Calculated properties

compound	symmetry	case	functional	remark	result
α-quartz SiO2	P3221	vacancy of Si, charge -3, spin 1/2, about C1 symmetry, nucleus: O with 1 Si at 1.57 Å, 2.35 Å from the atom with the most spin	PBEsol on HSE06 geometries	HSE06, which gave the structure, may spread the hole too far	¹⁷O hyperfine coupling (A_xx + A_yy + A_zz)/3 -102 MHz; ¹⁷O anisotropic HFCC A_aniso (A∥ = A_iso + 2A_aniso) -49.8 MHz; ¹⁷O C_Q -5.48 MHz; ∫(ρ↑ − ρ↓) dV over the atom's Voronoi cell 0.339 electrons
4H-SiC	P63mc	Ag on C's site, 4H polytype, hexagonal (h) C site, charge +3, no free-carrier scattering, 1e20 defects/cm³	HSE06 (partly with r2SCAN force constants) + T-matrix and Boltzmann transport	the same calculation in r2SCAN missed its lab check on dopants that give free carriers; from a small supercell, whose images affect the defect strongly	mode-averaged phonon scattering rate at 2 THz due solely to defect-induced mass disorder 1.1 ns⁻¹; mode-averaged phonon scattering rate at 3 THz due solely to defect-induced mass disorder 7.9 ns⁻¹; mode-averaged phonon scattering rate at 4 THz due solely to defect-induced mass disorder 50 ns⁻¹; mode-averaged phonon scattering rate at 6 THz due solely to defect-induced mass disorder 350 ns⁻¹; mode-averaged phonon scattering rate at 8 THz due solely to defect-induced mass disorder 84 ns⁻¹; mode-averaged phonon scattering rate at 12 THz due solely to defect-induced mass disorder 73 ns⁻¹